Within r2SCAN, the (001) facet of Sc2SbS (Pnma) (19.6-Å-thick slab) is found to have a surface energy of 1.47 J/m2.
Within MS-PBEl, the (100) facet of CaCu2Al2 (P4/nmm) (6.2-Å-thick slab) (remark: doubtful: it includes the strain energy of another functional's geometry) is found to have a surface energy of 1.14 J/m2.
Within PET-MAD-S 1.6 (machine-learned potential), the (110) surface of CaTi2Ir3 (P4/mmm) (8.6 Å film) is found to have a surface energy of 1.99 J/m2.
Within PBEsol, the (100) surface of Ba2YO3F (P4/nmm) (10.8 Å film) is found to have a surface energy of 0.63 J/m2.
Within WC, the (11-20) surface of LiBaP (P-6m2) (4.4 Å film) is found to have a surface energy of 0.63 J/m2.
Within r2SCAN, the (10-10) surface of CaZnGe (P-62m) (6.0 Å film) is found to have a surface energy of 1.19 J/m2.
Within r2SCAN, the (110) facet of Zr2FeIn (P4/mmm) (4.4-Å-thick slab) (remark: doubtful) is found to have a surface energy of 1.49 J/m2.
The (10-10) facet of SrNiO3 (P6_3mc) (13.9-Å-thick slab) was studied in PET-OMAD-S+D3(BJ) (machine-learned potential), where its surface energy equals 1.00 J/m2.
The (110) facet of CoV (Pm-3m) (6.1-Å-thick slab) was studied in PBEsol, where its surface energy equals 2.43 J/m2.
Within PET-OMat-S (machine-learned potential), the (11-20) facet of MgYPt4Al2 (R-3m) (10.7-Å-thick slab) is found to have a surface energy of 1.27 J/m2.
The (110) facet of TaNb6Ru7 (C2/m) (8.5-Å-thick slab) was studied in HSE06 (remark: doubtful: it includes the strain energy of another functional's geometry), where its surface energy equals 2.96 J/m2.
Within r2SCAN, the (110) surface of Pb4SnSeTe4 (I4mm) (12.7 Å film) is found to have a surface energy of 0.13 J/m2.
The (010) facet of Na2CN2 (C2/m) (19.8-Å-thick slab) was studied in HSE06, where its surface energy equals 0.29 J/m2.
Within HSE06, the (110) surface of MgInSnBi (P4mm) (12.2 Å film) (remark: doubtful: it includes the strain energy of another functional's geometry) is found to have a surface energy of 0.39 J/m2.
Within PET-OMat-S (machine-learned potential), the (010) facet of Ti6WIr5 (Cmmm) (6.4-Å-thick slab) is found to have a surface energy of 1.90 J/m2.
The (100) facet of SrB2C2 (P4/mbm) (8.1-Å-thick slab) was studied in r2SCAN, where its surface energy equals 1.90 J/m2.